Computed values

Q: What does r2SCAN meta-GGA give for Hf3Rh2Si3 (Cmcm, no. 63)?
A: The ε2 at 0.5 eV excluding the intraband (Drude) term is 48, the ε2 at 0.75 eV excluding the intraband (Drude) term is 27, the ε2 at 1 eV excluding the intraband (Drude) term is 18, the ε2 at 1.25 eV excluding the intraband (Drude) term is 20, the ε2 at 1.5 eV excluding the intraband (Drude) term is 20 and the ε2 at 2 eV excluding the intraband (Drude) term is 18.

Q: What does r2SCAN meta-GGA give for LaPdAl4 (Cmcm, no. 63)?
A: The mean La Bader volume is 22.4 Å3, the mean Pd Bader volume is 31.8 Å3 and the mean Al Bader volume is 15.7 Å3.

Q: What does r2SCAN meta-GGA give for Cu6ScO8Cl (Fm-3m, no. 225)?
A: The V/N is 12 Å³/atom.

Task: estimate the r2SCAN+U result for CaMnTeO6 (P-31c).
Answer: electric field gradient Vzz at Ca -1.64 ×10²¹ V/m², asymmetry parameter of the electric field gradient at Ca 0.00, modulus of the calcium nuclear quadrupole coupling e²Qq/h 1.62 MHz, highest-frequency Ca NQR line 0.346 MHz, electric field gradient Vzz at Mn 0.79 ×10²¹ V/m² and asymmetry parameter of the electric field gradient at Mn 0.00

Task: estimate the r2SCAN meta-GGA result for ordered Hf0.5Zr0.5Si (Amm2, no. 38).
Answer: heat of formation -0.9 eV atom⁻¹

Q: What does r2SCAN meta-GGA give for VMo2 (Cmcm, no. 63)?
A: The mean atoms-in-molecules (AIM) charge on V is 0.69 e and the mean atoms-in-molecules (AIM) charge on Mo is -0.34 e.

Q: What does r2SCAN meta-GGA give for Ta4CuGa (I422)?
A: The shear modulus G is 115 GPa, the Young's modulus of elasticity is 292 GPa, the ν is 0.27, the ρ is 14.5 g/cc, the bulk modulus B is 210 GPa and the A^U is 0.15.

Q: What does r2SCAN meta-GGA give for InGa5 (P4/mmm)?
A: The occupation n_5s per In atom is 1.2, the occupied In 5s band center relative to the Fermi level is -4.67 eV, the occupation n_5p per In atom is 1.7, the occupied In 5p band center relative to the Fermi level is -4.15 eV, the occupation n_4s per Ga atom is 1.3 and the occupied Ga 4s band center relative to the Fermi level is -5.07 eV.

Q: What does r2SCAN+U+rVV10 give for Ca3Mn5Cl16 (Cm, no. 8)?
A: The Curie point is 24 K, the mean-field estimate of the ordering temperature is 45 K, the Curie–Weiss temperature is -28 K, the energy span of the magnon dispersion is 6.2 meV, the spin wave stiffness D is 53 meV Å² and the exchange stiffness parameter is 0.18 pJ/m.

Task: estimate the r2SCAN+rVV10 result for K3LaPu2S6 (C2/m, no. 12).
Answer: electron effective mass along a 7.2 m0 and me*[010] 8.2 m0

Q: What does r2SCAN+rVV10 give for Fr2Li2HfPo4 (C222)?
A: The heat of formation is -1.0 eV atom⁻¹.

Task: estimate the r2SCAN+rVV10 result for CuSnSbSe3 (P21/m).
Answer: Cu–Se nearest-neighbor distance 2.48 Å, Sb–Se nearest-neighbor distance 2.72 Å and Sn–Se nearest-neighbor distance 2.94 Å

Task: estimate the r2SCAN meta-GGA result for Pd2ZrGa (Pmmn, no. 59).
Answer: Pd–Ga nearest-neighbor distance 2.69 Å and Pd–Zr nearest-neighbor distance 2.78 Å

Q: What does r2SCAN meta-GGA give for ordered Sr0.5Ca0.5AuGa (P-3m1, no. 164)?
A: The Au–Ga nearest-neighbor distance is 2.63 Å, the Ca–Ga nearest-neighbor distance is 3.13 Å and the Sr–Au nearest-neighbor distance is 3.41 Å.

Q: What does r2SCAN meta-GGA give for AgTi4Se8 (R-3m)?
A: The DOS at the Fermi level is 0.37 per eV per atom.

Task: estimate the r2SCAN meta-GGA result for BaTiPoO6 (P-31c, no. 163).
Answer: conduction-band effective mass parallel to the ab plane 0.53 m0 and electron effective mass me* along the c direction 8.6 m0

Task: estimate the r2SCAN meta-GGA result for Fr2Cu3ZrF12 (R-3m).
Answer: calculated band-gap energy 1.3 eV

Q: What does r2SCAN meta-GGA give for KB5O7(OH)2 (P21/c)?
A: The me* (DOS) is 0.59 m0, the 300 K effective density of conduction-band states NC is 1.1e+19 cm⁻³, the energy separation to the next conduction band is 0.86 eV, the effective mass (holes) is 7.6 m0, the hole DOS mass mdh is 7.2 m0 and the VB effective density of states at 300 K is 4.8e+20 cm⁻³.

Q: What does r2SCAN+rVV10 give for C6H4CdNO5P (P2_1/c, no. 14)?
A: The heat of formation is -0.8 eV atom⁻¹.

Task: estimate the r2SCAN meta-GGA result for YNbRu2 (Fm-3m, no. 225).
Answer: spectral reflectance R(λ) at 450 nm 49 %, spectral reflectance R(λ) at 550 nm 54 %, spectral reflectance R(λ) at 633 nm 55 % and spectral reflectance R(λ) at 650 nm 57 %

Task: estimate the r2SCAN meta-GGA result for Ni3AsSe (Pmc21).
Answer: Ni-3d N(EF) per eV per Ni atom 0.83, As-4s N(EF) per eV per As atom 0.060, As-4p N(EF) per eV per As atom 0.40 and Se-4p N(EF) per eV per Se atom 0.53

Q: What does r2SCAN+rVV10 shifted to the HSE06 gap give for Na2PbI4 (Cmmm, no. 65)?
A: The refractive index na at 589 nm is 2.24, the n (E ∥ b, λ = 589 nm) is 2.24 and the refractive index along the c axis at 589 nm is 2.26.

Task: estimate the r2SCAN meta-GGA result for Ba2ZrF8 (Pnma).
Answer: heat of formation -4.2 eV atom⁻¹

Q: What does r2SCAN meta-GGA give for MgCo2Si (P4/mmm, no. 123)?
A: The energy width ΔE of the hyperbolic window is 0.00 eV and the ⟨ε2^inter⟩ (800–2500 nm) is 24.